Relaxed structures from a DFT study of the aqueous equilibrium [Sn(C3H2O4)(OH)2(H2O)2] ⇌ [Sn(C3H2O4)(OH)3(H2O)]⁻ + H⁺; ligand, in any protonation state: malonate

They can include metastable forms and fragments. Learned potentials proposed many of the starting structures.

A dissolved species (3 C, 7 H, 8 O and 1 Sn atoms, charge -1, singlet), relaxed in B3LYP-D4 in a continuum of water:
19
pbc="F F F"
Sn 0.181 1.068 0.105
O -1.327 -0.423 0.145
C -1.276 -1.62 -0.363
O -2.197 -2.426 -0.208
C -0.064 -2.002 -1.201
C 1.306 -1.717 -0.597
O 1.531 -0.54 -0.094
O 2.181 -2.585 -0.626
H -0.126 -1.409 -2.131
H -0.127 -3.062 -1.465
O -1.187 2.468 0.627
O 0.176 1.312 -1.909
O 1.792 2.161 0.645
O 0.23 0.379 2.313
H -2.089 2.129 0.519
H -0.402 2.052 -2.153
H 1.526 3.076 0.828
H 0.498 1.085 2.925
H -0.626 0.054 2.641

A dissolved species (3 C, 9 H, 9 O and 1 Sn atoms, charge -1, singlet), relaxed in B3LYP-D4 in a continuum of water:
22
pbc="F F F"
Sn 0.914 1.236 0.548
O -2.482 -0.667 -0.721
C -2.234 -1.482 -1.664
O -3.091 -1.928 -2.457
C -0.783 -1.977 -1.87
C 0.134 -1.486 -0.782
O 0.534 -0.263 -0.913
O 0.411 -2.21 0.194
H -0.795 -3.075 -1.9
H -0.446 -1.603 -2.848
O -1.202 0.76 0.995
O 2.897 1.307 0.166
O 0.377 2.542 -0.896
O 0.758 2.403 2.193
O 1.296 -0.499 1.881
H -1.753 1.545 1.149
H -1.677 0.189 0.29
H 3.384 0.71 0.755
H 0.374 3.445 -0.542
H 1.601 2.854 2.359
H 1.002 -1.318 1.356
H 0.782 -0.484 2.707

A dissolved species (3 C, 5 H, 7 O and 1 Sn atoms, charge -1, singlet), relaxed in B3LYP-D4 in a continuum of water:
16
pbc="F F F"
Sn -0.035 -0.606 -1.052
O -1.552 0.039 0.276
C -1.4 0.755 1.351
O -2.359 1.115 2.033
C 0.015 1.172 1.739
C 1.056 0.064 1.72
O 1.795 -0.122 2.682
O 1.168 -0.662 0.634
H 0.001 1.641 2.727
H 0.337 1.927 0.999
O 1.586 -1.349 -2.012
O -0.204 1.164 -1.967
O -1.323 -2.077 -1.466
H 1.361 -1.583 -2.927
H 0.464 1.243 -2.668
H -0.91 -2.719 -2.067

A dissolved species (3 C, 7 H, 8 O and 1 Sn atoms, charge -1, singlet), relaxed in B3LYP-D4 in a continuum of water:
19
pbc="F F F"
Sn 0.132 1.011 0.145
O -1.386 -0.456 0.033
C -1.326 -1.623 -0.534
O -2.271 -2.413 -0.486
C -0.068 -1.993 -1.31
C 1.265 -1.756 -0.61
O 1.477 -0.602 -0.05
O 2.126 -2.638 -0.615
H -0.062 -1.361 -2.216
H -0.13 -3.04 -1.622
O -1.365 2.293 0.627
O 0.25 1.361 -1.849
O 1.733 2.053 0.817
O 0.061 0.222 2.32
H -1.002 3.163 0.857
H -0.405 2.027 -2.109
H 1.475 2.963 1.032
H 0.308 0.895 2.978
H -0.813 -0.106 2.591

A dissolved species (3 C, 7 H, 8 O and 1 Sn atoms, charge -1, singlet), relaxed in B3LYP-D4 in a continuum of water:
19
pbc="F F F"
Sn 0.181 1.07 0.111
O -1.324 -0.425 0.137
C -1.272 -1.617 -0.378
O -2.197 -2.421 -0.241
C -0.05 -1.999 -1.205
C 1.314 -1.711 -0.59
O 1.535 -0.534 -0.085
O 2.19 -2.579 -0.611
H -0.105 -1.407 -2.136
H -0.11 -3.059 -1.469
O -1.193 2.463 0.639
O 0.181 1.324 -1.902
O 1.786 2.169 0.656
O 0.232 0.379 2.318
H -2.094 2.13 0.507
H -0.404 2.06 -2.144
H 1.518 3.084 0.831
H 0.412 1.103 2.943
H -0.599 -0.029 2.617

A dissolved species with 12 outer waters (3 C, 31 H, 20 O and 1 Sn atoms, charge -1, singlet), relaxed in B3LYP-D4 in a continuum of water:
55
pbc="F F F"
Sn -0.393 0.351 -0.134
O -1.696 -1.308 -0.202
C -1.434 -2.559 -0.386
O -2.33 -3.414 -0.359
C -0.004 -2.978 -0.682
C 1.086 -2.374 0.188
O 1.11 -1.086 0.362
O 1.946 -3.114 0.675
H 0.208 -2.657 -1.717
H 0.069 -4.069 -0.643
O -2.015 1.542 -0.449
O 0.143 0.196 -2.098
O 0.853 1.922 0.204
O -0.778 0.206 2.009
H -2.87 1.094 -0.237
H -0.223 0.973 -2.57
H 0.806 2.219 1.126
H -0.024 0.542 2.586
H -1.62 0.645 2.333
O -2.244 3.573 1.295
H -1.361 3.894 1.531
H -2.089 2.883 0.591
O 3.213 0.115 1.772
H 3.474 0.818 1.137
H 2.5 -0.365 1.291
O 1.261 1.034 3.469
H 2.046 0.791 2.914
H 1.289 2.001 3.542
O -4.757 -2.258 0.317
H -3.909 -2.684 0.038
H -5.393 -2.486 -0.378
O 4.561 -2.231 0.909
H 3.66 -2.627 0.896
H 4.378 -1.34 1.273
O 4.45 -2 -1.927
H 3.836 -1.25 -2.107
H 4.526 -2.037 -0.949
O -4.416 0.503 0.488
H -4.517 -0.476 0.44
H -4.096 0.694 1.392
O -1.265 -1.608 -3.629
H -1.309 -1.163 -4.488
H -0.754 -0.986 -3.054
O 3.431 1.9 -0.363
H 3.78 2.801 -0.432
H 2.449 1.994 -0.188
O -1.519 2.404 -2.982
H -1.827 2.191 -2.064
H -1.127 3.288 -2.914
O 2.849 0.193 -2.51
H 3.151 0.84 -1.836
H 1.869 0.153 -2.378
O -3.005 1.432 2.773
H -3.179 1.551 3.719
H -2.79 2.329 2.407
